Simulation summary

formula  space group  method  result
HfVC  Pmn21  DFT-PBEsol  longitudinal sound velocity vl (polycrystalline) 5.621 km/s; shear sound speed (polycrystalline) 3.075 km/s; θD^el 432.2 K
Co₅TaTi₄  P4/mmm  DFT-r2SCAN  magnetization M 0.46 μB/atom
SrBaTe₂O₈  R-3  MACE-MPA-0+D3(BJ) (machine-learned potential)  V/N 17.2 Å³/atom
LiNaGeF₆  P312  DFT-r2SCAN  lowest zone-center optical phonon frequency (negative if imaginary) 124.5 1/cm; average electronic part of the relative permittivity 1.911; long-wavelength index of refraction (isotropic average) 1.383; refractive index difference ne − no -0.023
SnCdCl₆  R-3  DFT (LDA)  shear modulus (VRH average) 18.05 GPa; Young's modulus E in the Hill approximation 46.89 GPa; elastic stiffness coefficient c11 60.19 GPa; elastic stiffness coefficient c12 25.03 GPa; elastic stiffness coefficient c13 28.60 GPa
MgSiF6  Fm-3m  DFT (LDA)  ε(0) 4.2
PdSr₂  I4/mmm  DFT-r2SCAN  lowest zone-center optical phonon frequency (negative if imaginary) 51.13 1/cm
KSeAsS  Cc  SG4  V/N 31.9 Å³/atom